{"formula": "rhombohedral indium gallium zinc oxide", "sg": "R3m, no. 160", "case": "Gd on the Zn site (Gd_Zn), ordered structure, +1 charge state", "xc": "r2SCAN", "on-site IFC of Gd (softest axis) [eV/Å²]": 18.4, "on-site IFC of Gd (intermediate axis) [eV/Å²]": 18.4, "on-site force constant of Gd along the stiffest direction [eV/Å²]": 22.7}
{"formula": "orthorhombic titanium disilicide", "sg": "Fddd, no. 70", "case": "free-standing 0.62 nm thick (010) film, at 300 K with current in the [10-1] direction, ordered fluorine adatoms on the upper surface at 4.9 per nm², 9 atomic planes, both surfaces ending in silicon and cut 0.72 Å above the nearest underlying titanium plane, axes a, b, c in order of increasing length", "xc": "PBEsol on rescaled r2SCAN geometries", "remark": "not checked against measurements", "conductance per unit width in the ballistic limit [G₀/nm]": 1.88, "ballistic conductance per unit area [×10¹⁵ S/m²]": 0.236, "ballistic conductance per unit area normalised by its bulk value": 0.403, "bulk-normalized conductivity (CRTA, same τ as bulk)": 0.160, "G_bal/G_bal,clean along the same crystal direction": 0.516}